DFT results

crystal  space group  theory  remark  mixing energy relative to Bi₂OS₂ and Sc₂OS₂ in the P4/nmm structure [meV/atom]
ScBi₇O₄S₈  I4mm  DFT-LDA  doubtful: it includes the strain energy of another functional's geometry  -3.651